1. Cs2RbMnO4 (Imm2, orthorhombic), (100) facet, 9.4 Å thick film: HSE06 surface formation energy 0.3 J m-2